Computed values

- thermal-mode ALD Pt on Pt(111) (precursor: Pt(CH$_2$CHCH$_2$)$_2$, co-reactant: H$_2$O$_2$), doses: 10 Pa for 2 s then 100 Pa for 10 s, with 5 s purges: a mean-field microkinetic model on r2SCAN+rVV10//rev-vdW-DF2 (worse than guessing on published processes) (remark: this model missed its lab check; the precursor already loosens a ligand as it lands; the model has no sink for the precursor's carbon, so any that stays limits growth; saturation is unsure, as dense layers rebuild the surface; self-limited growth; growth that counts as self-limited may still rise with the dose) net Pt growth per cycle (300 °C) 21 atoms/nm², net Pt growth per cycle (400 °C) 8.5 atoms/nm²